Simulation summary

## PbMg(BO3)2 in R-3
r²SCAN shifted to the HSE06 gap results
n_o(589 nm): 2.02
refractive index for 589 nm light polarised parallel to the c-axis: 1.86